{"formula": "NiCuAl2", "sg": "P4/mmm", "xc": "GGA-PBEsol", "formation energy [eV per atom]": -0.47}
{"formula": "MoSiC2", "sg": "R3m", "xc": "WC", "remark": "doubtful: it includes the strain energy of another functional's geometry", "formation energy [eV per atom]": 0.27}
{"formula": "AlB₂N₂P", "sg": "P3m1, #156", "xc": "GGA-PBE", "formation energy [eV per atom]": -0.59}
{"formula": "C15 ZrV2", "sg": "Fd-3m", "xc": "PET-OMAD-S (machine-learned potential)", "formation energy [eV per atom]": 0.05}
{"formula": "cubic Laves phase Au₂Pb", "xc": "SevenNet-0 (machine-learned potential)", "formation energy [eV per atom]": -0.08, "experiment": "formation enthalpy = -1.2 kJ/mol (MgCu2 type (C15), 298 K)"}
{"formula": "CsCl-type LiMg", "xc": "LAK", "formation energy [eV per atom]": -0.05}
{"formula": "fluorite-type AuGa₂", "xc": "PBE+D3", "formation energy [eV per atom]": -0.25}
{"formula": "Pd₂AuAgSn", "sg": "P3m1, #156", "xc": "GGA-PBE", "remark": "doubtful: it includes the strain energy of another functional's geometry", "formation energy [eV per atom]": -0.15}
{"formula": "Ti₂VCN₂", "sg": "I4mm, #107", "xc": "PET-OMAD-S (machine-learned potential)", "formation energy [eV per atom]": -1.40}
{"formula": "LaRhGa3", "sg": "I4mm", "xc": "GGA-PBE", "formation energy [eV per atom]": -0.71}
{"formula": "TiRuPtSi₂", "sg": "I4̄m2, #119", "xc": "r²SCAN", "formation energy [eV per atom]": -0.68}
{"formula": "ReGa₂", "sg": "P6₃/mmc, #194", "xc": "PET-OMat-S (machine-learned potential)", "formation energy [eV per atom]": 0.30}